Calculated properties

Task: estimate the r2SCAN result for the AlGaSb2 (010) surface [No. 8] (8.4-Å-thick slab).
Answer: calculated band gap 0.0 eV

Task: estimate the HSE06 result for the (110) surface of YbH2 [Pnma] (8.9 Å film) (remark: 4f levels left out).
Answer: electron affinity 1.5 eV

Q: What does vdW-DF-cx give for the IrNiSi2 (100) surface [No. 31] (3.4-Å-thick slab)?
A: The density of states within about 0.2 eV of the Fermi level is 0.704 states/eV per atom.

Q: What does PBEsol give for Ti8CN3 [No. 65]?
A: The elastic Debye temperature is 736.4 K.